## trigonal Pt2Ag (space group P3), gold substituting for platinum (Au_{Pt}) (site 1 of 4), 1 of 24 replaced
r2SCAN results
density of states within about 0.4 eV of the Fermi energy: 0.771 states/eV per atom

## Sc3Cu4Si2 (space group P-62m)
BEEF-vdW results
density of states within about 0.4 eV of the Fermi energy: 0.537 states/eV per atom

## TiNbCo6 (space group Fm-3m)
TM results
density of states within about 0.4 eV of the Fermi energy: 1.057 states/eV per atom

## Ni2AuIn2 (space group P3m1), Cu substituting for Ni (next to 6 Au, 2 In and 3 Ni), 1 in 12
PBEsol results
density of states within about 0.4 eV of the Fermi energy: 0.532 states/eV per atom

## cubic MgRuCoSi (space group F-43m)
r2SCAN+rVV10 results
density of states within about 0.4 eV of the Fermi energy: 0.507 states/eV per atom

## triclinic ordered Ge1.5Si5.5C (space group P1), phosphorus substituting for carbon (P_{C}) (next to 4 Si), 1 of 4 replaced
PBEsol results
remark: doubtful: the cell isn't fully relaxed
density of states within about 0.4 eV of the Fermi energy: 0.150 states/eV per atom

## V3Ag2SbS6 (space group P31m), Cl substituting for S (3-fold site), 1 in 18
PBEsol results
density of states within about 0.4 eV of the Fermi energy: 0.482 states/eV per atom

## Pd5In6 (space group C2/m), Au substituting for Pd (site 3 of 3), 1 in 15
PBEsol results
density of states within about 0.4 eV of the Fermi energy: 0.333 states/eV per atom

## Sc5Si3 (space group P63/mcm), Pb substituting for Si, 1 in 12
r2SCAN+rVV10+SOC results
density of states within about 0.4 eV of the Fermi energy: 0.609 states/eV per atom

## orthorhombic La4Ga3Sn (space group Pmm2)
r2SCAN results
density of states within about 0.4 eV of the Fermi energy: 0.858 states/eV per atom

## alpha-tin, substitutional nickel (Ni_{Sn}), 1 of 32 replaced
r2SCAN+rVV10 results
density of states within about 0.4 eV of the Fermi energy: 0.261 states/eV per atom

## monoclinic TaMo7N8 (space group Cm), carbon substituting for nitrogen (C_{N}) (site 5 of 6), 1 of 16 replaced
r2SCAN results
density of states within about 0.4 eV of the Fermi energy: 0.401 states/eV per atom

## La9InAl2 (space group P4/mmm)
rSCAN results
density of states within about 0.4 eV of the Fermi energy: 1.169 states/eV per atom

## tetragonal Y2PtNi3Si4 (space group P-4m2)
HSE03 results
density of states within about 0.4 eV of the Fermi energy: 0.376 states/eV per atom

## monoclinic Ta4WC2N3 (space group Cm), neutral nitrogen-on-carbon antisite defect (N_{C}) (site 2 of 2), 30-atom simulation cell
HSEsol results
density of states within about 0.4 eV of the Fermi energy: 0.237 states/eV per atom

## orthorhombic La2Cu2O5 (space group Pbam), molybdenum substituting for lanthanum (Mo_{La}), 1 of 8 replaced
HISS results
density of states within about 0.4 eV of the Fermi energy: 0.159 states/eV per atom

## cubic La4Sn3 (space group I-43d), neutral tin vacancy (V_{Sn}), 28-atom simulation cell
HISS results
density of states within about 0.4 eV of the Fermi energy: 0.652 states/eV per atom

## Zr2Pt4S6AsSe5 (space group Cm), close pair
r2SCAN+D3(BJ) results
density of states within about 0.4 eV of the Fermi energy: 0.173 states/eV per atom

## hexagonal Zr3Nb2Ge3 (space group P63/mcm), neutral germanium vacancy (V_{Ge}), 32-atom simulation cell
PBEsol results
density of states within about 0.4 eV of the Fermi energy: 0.631 states/eV per atom

## monoclinic La2Pt8P (space group Cm), neutral lanthanum vacancy (V_{La}), 33-atom simulation cell
r2SCAN results
density of states within about 0.4 eV of the Fermi energy: 0.437 states/eV per atom

## tetragonal Pt2CuAl (space group P4/mmm)
MN12-SX results
density of states within about 0.4 eV of the Fermi energy: 0.169 states/eV per atom

## triclinic Sn6Sb2TeSe3 (space group P-1), phosphorus substituting for selenium (P_{Se}) (site 2 of 2), 1 of 9 replaced
r2SCAN+rVV10+SOC results
remark: doubtful: the cells may differ in a second way, such as a distortion that only some of them made, so their differences needn't come from the stated change
density of states within about 0.4 eV of the Fermi energy: 0.377 states/eV per atom

## tetragonal Zr2MnCu (space group P4/mmm)
r2SCAN results
density of states within about 0.4 eV of the Fermi energy: 0.806 states/eV per atom

## hexagonal ScHfZr6 (space group P-6m2), tungsten substituting for zirconium (W_{Zr}) (site 1 of 2), 1 of 18 replaced
HSE06 results
density of states within about 0.4 eV of the Fermi energy: 0.631 states/eV per atom